Simulation summary

Q: What does PBE give for the (11-20) surface of wurtzite CdS in P63mc (4.1 Å film)?
A: The E_vac − E_CBM is 3.8 eV.
In experiments on CdS (P63mc), the electron affinity is 4.5 eV (approximate value).